DFT results

Pt3Al (space group P4/mbm), Ni substituting for Pt (site 1 of 3), 1 in 24 | PBEsol | average DOS within approximately ±0.4 eV of the Fermi level: 0.554 states/eV per atom
tetragonal MnFe3 (space group P4/mmm) | r²SCAN | average DOS within approximately ±0.4 eV of the Fermi level: 1.004 states/eV per atom | spin polarization P close to the Fermi level: 23.08 % | largest local magnetic moment (spin contribution): 2.441 Bohr magnetons
tetragonal HfVSi (space group P4/nmm), Zr at the Hf position (Zr_{Hf}), with 25% zirconium | rev-vdW-DF2 | average DOS within approximately ±0.4 eV of the Fermi level: 0.501 states/eV per atom
monoclinic CrPd3Co2O6 (space group C2/m) | LDA | average DOS within approximately ±0.4 eV of the Fermi level: 0.442 states/eV per atom | spin polarization P close to the Fermi level: 14.84 % | largest local magnetic moment (spin contribution): 2.425 Bohr magnetons
monoclinic MoReS4 (space group Cc) | rev-vdW-DF2 | average DOS within approximately ±0.4 eV of the Fermi level: 0.488 states/eV per atom
cubic FeCo (space group Pm-3m) | PBE (remark: doubtful) | average DOS within approximately ±0.4 eV of the Fermi level: 0.694 states/eV per atom | spin polarization P close to the Fermi level: -54.44 %
monoclinic WMo3 (space group P2/m) | TPSS | average DOS within approximately ±0.4 eV of the Fermi level: 0.597 states/eV per atom
Pd5CdSe (space group P4/mmm), Mg substituting for Cd, 1 in 4 | PBE | average DOS within approximately ±0.4 eV of the Fermi level: 0.378 states/eV per atom
orthorhombic TiIrO4 (space group Cmmm), neutral H interstitial (H_{i}), 24-site supercell | SCAN | average DOS within approximately ±0.4 eV of the Fermi level: 0.296 states/eV per atom
cubic InSn (space group Pm-3m), Zn at the In position (Zn_{In}), 1/16 substitution | PBEsol (remark: doubtful) | average DOS within approximately ±0.4 eV of the Fermi level: 0.447 states/eV per atom
Co3NiSi8 (space group Cmmm), neutral Si-on-Co antisite (site 2 of 2), 24-atom cell | PBEsol | average DOS within approximately ±0.4 eV of the Fermi level: 0.234 states/eV per atom
TaWTe4 (space group P-6m2) | PBE (remark: doubtful: the average over energy may be far from the value at the Fermi level itself, and can even change the other way) | average DOS within approximately ±0.4 eV of the Fermi level: 0.438 states/eV per atom
rhombohedral HfRu (space group R-3m) | PBE | average DOS within approximately ±0.4 eV of the Fermi level: 0.259 states/eV per atom
Zr6PtGa2 (space group P-62m), neutral Pt-on-Ga antisite, 27-atom cell | PBE | average DOS within approximately ±0.4 eV of the Fermi level: 1.105 states/eV per atom
orthorhombic Ti2ZrNbGe2Si6 (space group C222) | PBE | average DOS within approximately ±0.4 eV of the Fermi level: 0.293 states/eV per atom
trigonal GeSi3C3Sn (space group P3m1), neutral C vacancy defect (Vac_{C}) (next to 1 Si), 32-site supercell | PBE | average DOS within approximately ±0.4 eV of the Fermi level: 0.191 states/eV per atom
rhombohedral Fe3Ni4 (space group R3m) | PBE | average DOS within approximately ±0.4 eV of the Fermi level: 1.173 states/eV per atom | spin polarization P close to the Fermi level: -51.77 % | largest local magnetic moment (spin contribution): 2.588 Bohr magnetons
tetragonal W14TaMo (space group I-42m) | PBE+SOC | average DOS within approximately ±0.4 eV of the Fermi level: 0.408 states/eV per atom
monoclinic ZrTa2Mo3C6 (space group P2/m) | PBEsol | average DOS within approximately ±0.4 eV of the Fermi level: 0.412 states/eV per atom
cubic YIn3N4 (space group Pm-3m) | WC | average DOS within approximately ±0.4 eV of the Fermi level: 0.232 states/eV per atom
hcp Pt | r²SCAN (remark: doubtful) | average DOS within approximately ±0.4 eV of the Fermi level: 1.484 states/eV per atom
Ta2NbSi6 (space group C222), Al substituting for Si (next to 3 Nb, 9 Si and 2 Ta), 16.7% Al | r²SCAN | average DOS within approximately ±0.4 eV of the Fermi level: 0.243 states/eV per atom
monoclinic Pt3Zn3Ge2 (space group Pm), Al at the Zn position (Al_{Zn}) (next to 5 Pt and 1 Zn), 1/12 substitution | PBEsol | average DOS within approximately ±0.4 eV of the Fermi level: 0.326 states/eV per atom
W | PBE | average DOS within approximately ±0.4 eV of the Fermi level: 0.482 states/eV per atom
orthorhombic TiTa2NbAl12 (space group Pmmm), neutral antisite Nb on the Al sublattice (Nb_{Al}) (site 1 of 6), 32-site supercell | AM05 (remark: doubtful: the average over energy may be far from the value at the Fermi level itself, and can even change the other way) | average DOS within approximately ±0.4 eV of the Fermi level: 0.306 states/eV per atom
cubic Nb6AlIn (space group Pm-3), neutral Al vacancy defect (Vac_{Al}), 32-site supercell | rSCAN | average DOS within approximately ±0.4 eV of the Fermi level: 1.163 states/eV per atom
ZrHfCN (space group R3m), W substituting for Zr, 25% W | r²SCAN | average DOS within approximately ±0.4 eV of the Fermi level: 0.262 states/eV per atom
hexagonal ScRuP (space group P-62m), neutral antisite Sc on the Ru sublattice (Sc_{Ru}), 27-site supercell | PBE | average DOS within approximately ±0.4 eV of the Fermi level: 0.414 states/eV per atom
trigonal AgAl (space group P3m1), Zn at the Al position (Zn_{Al}) (site 3 of 4), with 25% zinc | PBEsol | average DOS within approximately ±0.4 eV of the Fermi level: 0.317 states/eV per atom
orthorhombic Ta3TiZn2Si2 (space group Fmm2) | PBEsol | average DOS within approximately ±0.4 eV of the Fermi level: 0.459 states/eV per atom
TaMoSe4 (space group Cm), neutral Se vacancy (site 1 of 4), 36-atom cell | r2SCAN+rVV10 | average DOS within approximately ±0.4 eV of the Fermi level: 0.408 states/eV per atom
Pd (space group Fm-3m) | LDA | average DOS within approximately ±0.4 eV of the Fermi level: 1.618 states/eV per atom